{"compound": "gaseous GeH3(OSiMe3)", "system": "name: (trimethylsiloxy)germane", "method": "ωB97X-D3(BJ)", "ZPE correction [eV]": 3.809}
{"compound": "gas-phase dissociation n-C6H14⁺ → nBu + C2H5⁺", "system": "parent molecule: hexane", "method": "ωB97M-V//ωB97X-D3(BJ)", "remark": "not checked against measurements", "energy change on dissociation at 0 K [eV]": 1.85}
{"compound": "M-phase (P21/c) ZrO2 (111) film with 3 layers of metal ions and vacuum on both sides", "system": "with 4 H2O taken up on each face per 49 Å² cell", "method": "r2SCAN+rVV10", "remark": "not checked against measurements", "layer-resolved ECoN averaged over both slab faces, cation layer 1 from the surface": 6.6, "layer-resolved ECoN averaged over both slab faces, cation layer 2 from the surface": 6.6}
{"compound": "gas-phase dissociative ionization e⁻ + MoCl(OEt) → Mo(OEt) + Cl⁺ + 2 e⁻", "method": "r2SCAN-D4//ωB97X-D3(BJ)", "remark": "not checked against measurements", "thermodynamic energy threshold E_thr at 0 K [eV]": 17.35}
{"compound": "amorphous multicomponent oxide with In, Ga and Zn cations in a mole ratio of 4:1:1", "system": "O atom (bonded to 2 In and 2 Ga; 3.10 Å from the defect) at interstitial H (charge -1; as a hydroxyl; nearest metals In at 2.4 Å, In at 2.5 Å, In at 2.8 Å, In at 2.9 Å and In at 2.9 Å)", "method": "HSE06 on r2SCAN geometries", "remark": "such values missed their lab check; a learned potential made the glass; it may ionize in a larger cell; metals trap two of the electrons, and in HSE06 such forms are almost never as stable as charge +1; includes a lasting rearrangement of the glass", "C_Q (e²qQ/h) of ¹⁷O [MHz]": -1.75}
{"compound": "wurtzite aluminum nitride", "system": "vacancy-Zr pair (VN–ZrAl), in its lowest form at each charge", "method": "HSE06", "remark": "not checked against measurements", "relaxation volume in charge state +1 with the Fermi level at the valence band maximum [Å^3]": 5.6, "ΔV_rel (q = +1, EF = EC) [Å^3]": 12.6, "slope of defect formation energy vs. (001) biaxial tensile strain, charge state +1, Fermi level at VBM [meV/%]": -39, "dE_f/dε for uniaxial stress ∥ [100] (ε > 0 in tension, q = +1, EF = E_VBM, min. over orientations) [meV/%]": -27, "upper limit over orientations of the formation energy vs. tensile strain slope, uniaxial stress along [100], charge +1, Fermi energy at the valence band edge [meV/%]": 11}
{"compound": "amorphous Al2O3 with 7.2 OH per nm²", "system": "reaction W(CO)6 → W(CO)5* + CO at a full inhibitor layer of aniline (bound by aniline + OH* → C6H6N* + H2O; 4.5 per nm²), less one molecule per cell,, 1.11 nm² cell, gas at 10 Pa", "method": "transition-state theory on optB88-vdW//r2SCAN+rVV10", "remark": "not checked against measurements; from a constrained structure, not a true saddle; one patch of a glass that a learned potential made; the slab has a lower form; with estimated vibrations", "log k (base 10, k in s⁻¹) for the surface reaction from the adsorbed state at 250 °C": -13.4}
{"compound": "OH-terminated amorphous SiO2 (4.1 OH nm⁻²)", "system": "TaCl5 adsorbed, 1.45 nm² cell", "method": "ωB97M-V//r2SCAN+rVV10", "remark": "not checked against measurements; one patch of a glass that a learned potential made; the slab has a lower form", "molecular adsorption energy (negative if bound) [eV]": -1.25}
{"compound": "vacant N site near the interface of Si3N4 on both polar faces of Al0.25Ga0.75N", "system": "3.7 Å into the amorphous Si3N4 from interface 2, the N face, (000-1), of Al0.25Ga0.75N against Si3N4, at a site bonded to 3 Si", "method": "r2SCAN", "remark": "one site in one model; includes a wider rearrangement of the stack; the carrier is trapped on other atoms nearby; not converged with the cell's size; the same calculation in HSE06 missed its lab check", "Et − Ev (0/-1), Al0.25Ga0.75N [eV]": 1.48}
{"compound": "gas-phase dissociative electron attachment e⁻ + Ga(CH2SiMe3)Cl2 → GaCl2 + CH2SiMe3⁻", "method": "PBE0-D3(BJ)//ωB97X-D3(BJ)", "remark": "not checked against measurements", "thermodynamic energy threshold E_thr at 0 K [eV]": 2.48}
{"compound": "gaseous SiH(OEt)2", "system": "name: diethoxohydridosilicon", "method": "ωB97X-D3(BJ)", "distance from the silicon centre to a ligand hydrogen atom [angstrom]": 1.501, "shortest Si–O bond length (central atom to ligand) [angstrom]": 1.638, "longest Si–O distance from the central atom to a ligand [angstrom]": 1.650, "smallest angle subtended at silicon by its hydrogen and oxygen neighbours [degrees]": 106, "maximum H-Si-O angle [degrees]": 110, "O–Si–O angle [degrees]": 108}
{"compound": "splitting of SiF2CH3* into CH3* and SiF2* on the CoSi2(111) surface with silicon as the outermost layer", "method": "rev-vdW-DF2", "remark": "this method missed its lab check", "forward activation barrier from the adsorbed reactant [eV]": 0.75}
{"compound": "zinc-blende ZnS(110), with one H2S for each top Zn, a third of them split into SH and H", "system": "band of the Zn-S stretch of SH bonded to Zn (2 modes per cell), 1.2 nm² cell", "method": "r2SCAN+rVV10", "mean length of the bonds involved in the stretch [angstrom]": 2.287, "longitudinal Cartesian force constant between the bonded atoms [eV/Å²]": 6.0, "proportion of the band due to the named motion [%]": 76}
{"compound": "monoclinic HfO2", "space_group": "P21/c", "system": "interstitial Mo, net spin 1 μB at charge -1 and 0 μB at charge -2", "method": "DD-r2SCAN", "remark": "the carrier changes its orbital on the way; such barriers missed their lab check, and real ones can be far lower", "Eb,n (classical, CC diagram, q = -1 before capture) [eV]": 0.03, "Marcus barrier height for electron trapping at the defect with charge -1 [eV]": 0.02}
{"compound": "gas-phase dissociative electron attachment e⁻ + AlMe2(OH2) → AlMe(OH2)⁻ (as loosely held pieces) + CH3", "method": "B2GP-PLYP-D3(BJ)//ωB97X-D3(BJ)", "remark": "not checked against measurements", "thermodynamic energy threshold E_thr at 0 K [eV]": 2.10}
{"compound": "one added water molecule (whole or as two hydroxyls) in amorphous Ga-Zn oxide (Ga:Zn = 1:5)", "system": "at a site beside a void where it rests at charge 0 as two hydroxyls, with O bonded to Zn at 1.94 Å, Zn at 2.01 Å, Zn at 2.36 Å, and O bonded to Zn at 2.12 Å, Zn at 2.13 Å, Zn at 2.14 Å", "method": "r2SCAN", "remark": "a learned potential made the glass; not checked against measurements, and a related check on crystals missed; one site in one model", "dissociation energy ΔE_diss (intact molecule → two hydroxyls) [eV]": -0.72}